Calculated properties

Within r²SCAN, Sc2Ni3Si (P63/mmc) is found to have a ħω_max of 47 meV.